DFT results

Within DFT-PBEsol, cadmium cobalt oxide (CdCoO₂) [P4̄m2, no. 115] (+1% uniaxial deformation along [110], cell otherwise fixed) is found to have an average nearest-neighbour interatomic distance of 2.005 angstrom, a minimum distance from Cd to its nearest neighbors of 2.218 angstrom and a longest Cd bond length in the first coordination shell of 2.218 angstrom.
Within DFT-PBE, barium titanate [Pm3̄m, no. 221] (cell parameters taken from BaTaO₃) is found to have an average nearest-neighbour interatomic distance of 2.229 angstrom and an average distance from the Ti site to its 6 nearest neighbors of 2.059 angstrom.